(11-20) NiAs-type chromium monoantimonide surface (P6₃/mmc, hexagonal), 8.0 Å slab by GGA-PBE -> DOS within ~0.4 eV of EF 0.613 states/eV per atom, spin polarization P close to the Fermi level 43.72 %, maximum site-projected spin moment 3.246 μ_B
Hf4Zr2C3N3 (Cm) by GGA-PBE -> DOS within ~0.4 eV of EF 0.231 states/eV per atom
Cd₂Ru₂LaB (P4/mmm, tetragonal) by GGA-PBEsol -> DOS within ~0.4 eV of EF 0.661 states/eV per atom
CuCo₃WTa (R3m, rhombohedral), neutral Cu-on-W antisite, simulation box of 24 atoms by LDA -> DOS within ~0.4 eV of EF 1.217 states/eV per atom
In₂Zn (I4/mcm, tetragonal), Cd-on-Zn substitution, 12.5% Cd doping by GGA-PBEsol (remark: doubtful: the k-mesh, or the interpolation on it, may be too coarse) -> DOS within ~0.4 eV of EF 0.362 states/eV per atom
Ag3O4 (P21/c) by GGA-PBE (remark: doubtful) -> DOS within ~0.4 eV of EF 0.418 states/eV per atom
Ni₂LaP₂ (I4/mmm, tetragonal), neutral La vacancy, simulation box of 25 atoms by GGA-PBEsol -> DOS within ~0.4 eV of EF 0.574 states/eV per atom
ordered SnSSe₀.₅Te₀.₅ (P1, triclinic), P-on-S substitution (site 4 of 4), 1 out of 8 by rVV10 -> DOS within ~0.4 eV of EF 0.348 states/eV per atom
MoSiC₂ (P-4m2, tetragonal), B-on-C substitution, 12.5% B doping by r²SCAN -> DOS within ~0.4 eV of EF 0.533 states/eV per atom
WTaS₄ (P-3m1, trigonal) by r²SCAN -> DOS within ~0.4 eV of EF 0.317 states/eV per atom
TaW2N3 (P-6m2), neutral H interstitial, 24-atom cell by TPSS -> DOS within ~0.4 eV of EF 0.459 states/eV per atom
Hf5C2N3 (C2/m) by GGA-PBEsol -> DOS within ~0.4 eV of EF 0.228 states/eV per atom
hcp zinc metal (P6₃/mmc, hexagonal) by GGA-PBE -> DOS within ~0.4 eV of EF 0.234 states/eV per atom, direction-averaged ωp 9.015 eV, intraband plasma frequency ωp (E ∥ ab) 8.621 eV, ωp ∥ c 9.754 eV, (ρλ)_avg over directions 9.509 10⁻¹⁶ Ω m², (ρλ)_ab 10.04 10⁻¹⁶ Ω m² [measured: plasma energy 10 eV, plasma energy 10.01 eV]
ordered NbAs₀.₂₅P₀.₇₅ (Cm, monoclinic), Ge-on-P substitution (site 2 of 3), in-plane biaxial strain of +1%, (001)-oriented ({101} in the tetragonal setting), 1 of 9 sites doped by r²SCAN (remark: doubtful) -> DOS within ~0.4 eV of EF 0.287 states/eV per atom
Al₃S₄ (I4₁/amd, tetragonal), Pb-on-Al substitution (6-fold site), 1 out of 12 by GGA-PBE -> DOS within ~0.4 eV of EF 0.210 states/eV per atom
fluorite-type CoSi2 (Fm-3m) by r²SCAN -> DOS within ~0.4 eV of EF 0.316 states/eV per atom
VTiCN (R3m), Hf substituting for Ti, 1 in 7 by PW91 -> DOS within ~0.4 eV of EF 0.423 states/eV per atom
ReMoS₄ (C2/m, monoclinic) by r2SCAN+rVV10 -> DOS within ~0.4 eV of EF 0.425 states/eV per atom
HfTiSi2Ge2 (P2) by MS2 -> DOS within ~0.4 eV of EF 0.334 states/eV per atom
CoNiSi4 (P4/mmm), Cu substituting for Ni, 1 in 4 by GGA-PBE -> DOS within ~0.4 eV of EF 0.197 states/eV per atom
Ta3Mo2C5 (C2/m) by GGA-PBE -> DOS within ~0.4 eV of EF 0.384 states/eV per atom
Mg3Sb2P4 (P-43m), neutral Mg vacancy, 36-atom cell by GGA-PBEsol -> DOS within ~0.4 eV of EF 0.285 states/eV per atom
hafnium trialuminide (HfAl₃) (C2/m, monoclinic), neutral Hf vacancy, simulation box of 32 atoms by LAK -> DOS within ~0.4 eV of EF 0.266 states/eV per atom
NbTiSiGe (Cm, monoclinic), neutral Ge vacancy, simulation box of 32 atoms by GGA-PBE -> DOS within ~0.4 eV of EF 0.587 states/eV per atom
NbMo2CN2 (P3m1) by GGA-PBE -> DOS within ~0.4 eV of EF 0.309 states/eV per atom
Ta₃CrV₂C₆ (P-6, hexagonal) by revPBE -> DOS within ~0.4 eV of EF 0.530 states/eV per atom, mixing energy relative to VTaC₂ and CrTaC₂ in the P-6 structure -23.40 meV per atom
ordered Hf₀.₆Zr₀.₄N (C2/m, monoclinic), Sc-on-Zr substitution, 1 out of 6 by GGA-PBEsol -> DOS within ~0.4 eV of EF 0.300 states/eV per atom
2H-gold, substitutional Pd impurity, 1 out of 36 by GGA-PBEsol -> DOS within ~0.4 eV of EF 0.321 states/eV per atom
PtSeTe (P3m1, trigonal), neutral Te vacancy, simulation box of 27 atoms by vdW-DF-C09 (remark: doubtful) -> DOS within ~0.4 eV of EF 0.414 states/eV per atom
PdSbTe (P2₁3, cubic), Pt-on-Pd substitution, 1 out of 8 by r²SCAN -> DOS within ~0.4 eV of EF 0.426 states/eV per atom
CdPbTe₂ (R-3m, rhombohedral) by GGA-PBEsol (remark: doubtful) -> DOS within ~0.4 eV of EF 0.164 states/eV per atom
Al₃InN₃As (P3m1, trigonal), +3% biaxial strain in the (0001) plane, indexed on the ordered cell by optB88-vdW -> DOS within ~0.4 eV of EF 0.091 states/eV per atom